Computed values

Crystal & Case & Functional & Remark & log10 of the net rate per site in s⁻¹ at 150 °C, ignoring competing reactions & log10 of the net rate per site in s⁻¹ at 250 °C, ignoring competing reactions & log10 of the net rate per site in s⁻¹ at 350 °C, ignoring competing reactions \\
\hline
amorphous HfO2 with 6.7 OH per nm² & reaction Hf(NMe2)4 → HfC8H24N4(H)* (in which the surface's O-H bond parts, with what it took from the surface in brackets; Hf(NMe2)4 = tetrakis(dimethylamido)hafnium) at a full inhibitor layer of 1-octanethiol (bound by OctSH + OH* → C8H17S* + H2O; 4.2 per nm²), 1.19 nm² cell, gas at 10 Pa & transition-state theory on optB88-vdW//r²SCAN+rVV10 & not checked against measurements; from a constrained structure, not a true saddle; one patch of a glass that a learned potential made; the final products' energy is unknown; with estimated vibrations & -43.9 & -36.6 & -31.6 \\
amorphous SiO2 with 4.1 OH per nm² & reaction O-[C3H9Si]* + Ru(EtCp)(NC4H4) → O-Ru(NC4H4)* + [C3H9Si]EtCp (Ru(EtCp)(NC4H4) = (ethylcyclopentadienyl)(pyrrolyl)ruthenium) at a full inhibitor layer of (dimethylamino)trimethylsilane (bound by SiMe3(NMe2) + H* → SiC3H9* + C2H7N; 2.8 per nm²), less one molecule per cell,, 1.45 nm² cell, gas at 10 Pa & transition-state theory on optB88-vdW//r²SCAN+rVV10 & not checked against measurements; a higher saddle may lie on the way; from a constrained structure, not a true saddle; one patch of a glass that a learned potential made; the slab has a lower form; with estimated vibrations & -37.9 & -31.0 & -26.4 \\
clean copper (110) surface & reaction HfCl4 → HfCl3* + Cl* at a full inhibitor layer of (dimethylamino)trimethylsilane (bound by SiMe3(NMe2) → SiC5H14N* + ½ H2; 1.9 per nm²), 1.08 nm² supercell, gas pressure 10 Pa & transition-state theory on r²SCAN+rVV10 & not checked against measurements; a product has no bond to the surface, and might desorb; from a constrained structure, not a true saddle; the inhibitors move aside, over an unknown barrier; the product can fall back, so it assumes a further step that takes 1 s; with estimated vibrations & -3.0 & -4.4 & -5.7 \\
bare TiN(100) slab & reaction [C2H5O]* + HfCl4 → Cl* + [C2H5O]HfCl3 at a full inhibitor layer of ethanol (bound by EtOH → C2H5O* + ½ H2; 6.7 per nm²), less one molecule per cell,, 1.78 nm² supercell, gas pressure 10 Pa & transition-state theory on optB88-vdW//r²SCAN+rVV10 & not checked against measurements; from a constrained structure, not a true saddle; in the adsorbed product the ligand only bridges to the surface; the constraint may raise the top; the products lie above the transition state; with estimated vibrations & 0.3 & 0.0 & -0.1 \\
clean ruthenium (0001) surface & reaction [C4H9S]* + AlH3(NMe3) → H* + [C4H9S]AlH2(NMe3) (AlH3(NMe3) = trihydrido(trimethylamine)aluminium) at a full inhibitor layer of butanethiol (bound by BuSH → C4H9S* + ½ H2; 5.7 per nm²), 1.57 nm² supercell, gas pressure 10 Pa & transition-state theory on rev-vdW-DF2//r²SCAN+rVV10 & not checked against measurements; from a constrained structure, not a true saddle; other bonds change too; the top may be a constrained point on the way into the layer; with estimated vibrations & -28.3 & -22.9 & -19.2 \\